formula & space group & functional & result \\
\hline
Br2 Ni1 S2 Se4 & P$\bar{1}$ & r²SCAN+rVV10 & mean Bader basin volume (Ni) 13.2 Å³; mean Bader basin volume (Se) 24.6 Å³; mean Bader basin volume (S) 25.1 Å³; mean Bader basin volume (Br) 31.2 Å³ \\
Au8Zn3Ga2 & Cmmm & r²SCAN & mean Bader basin volume (Au) 21.8 Å³; mean Bader basin volume (Zn) 11.2 Å³; mean Bader basin volume (Ga) 11.9 Å³ \\